At the r²SCAN+U level, CaNiCo3O8 in R-3m (remark: the magnetic order is undecided) shows a total magnetic moment per atom of 0.08 μ_B/atom.